According to r2SCAN + spin-orbit coupling, electrons in the conduction band of ZnZr (Pm3̄m, cubic) (remark: The undoped crystal's own electrons and holes change the coefficient by 10 μV/K or more up to 10²⁰ per cm³ at 300 K, up to 10²¹ at 600 K and up to 10²¹ at 900 K, and the second set's often at heavier doping and lower temperature too. Those values, of which some even have their sign reversed, hang on the overlap, and on giving electrons and holes the same relaxation time. HSE06 gives these bands no gap) has a Seebeck coefficient at 900 K (doping 1e+18 per cm³) of 5 μV/K, a Seebeck coefficient at 900 K (doping 1e+19 per cm³) of 4 μV/K, a Seebeck coefficient at 900 K (doping 1e+20 per cm³) of 0 μV/K and a Seebeck coefficient at 900 K (doping 1e+21 per cm³) of -43 μV/K.